compound  method  remark  0 K thermochemical threshold energy [eV]
gas-phase DEA reaction e⁻ + ZrBr → Zr + Br⁻  CCSD(T)//ωB97X-D3(BJ)  not checked against measurements; a ground state's spin is unsure; an atom's spin-orbit lowering may be too small  0.56
the gas-phase dissociative ionization e⁻ + SbMe2(NHMe) → SbMe(NHMe) + CH3⁺ + 2 e⁻  B2GP-PLYP-D3(BJ)//ωB97X-D3(BJ)  not checked against measurements  12.15
gas-phase dissociative electron attachment e⁻ + Ge(OMe)3 → Ge(OMe)2 + OCH3⁻  PBE0-D3(BJ)//ωB97X-D3(BJ)  not checked against measurements  0.06
electron-induced cleavage of a free Ir(SiH3)(CO)2 molecule into neutral Ir(CO)2, the SiH3⁺ fragment ion and 2 outgoing electrons  PBE0-D3(BJ)//ωB97X-D3(BJ)  not checked against measurements; includes a large, rough spin-orbit shift  11.03
electron-induced cleavage of a free Co(PF3)3 molecule into neutral Co(PF3)2, the PF3⁺ fragment ion and 2 outgoing electrons  ωB97M-V//ωB97X-D3(BJ)  not checked against measurements; the double hybrid and the other functionals disagree  12.83
gas-phase DEA reaction e⁻ + FeO → Fe + O⁻  ωB97M-V//ωB97X-D3(BJ)  not checked against measurements  2.34
the gas-phase dissociative ionization e⁻ + AlCl2(OSiH3) → AlCl(OSiH3) + Cl⁺ + 2 e⁻  r2SCAN-D4//ωB97X-D3(BJ)  not checked against measurements  17.95
the gas-phase dissociative electron attachment e⁻ + SnMe3(OiPr) → SnMe2(OiPr)⁻ + CH3  ωB97M-V//ωB97X-D3(BJ)  not checked against measurements  0.96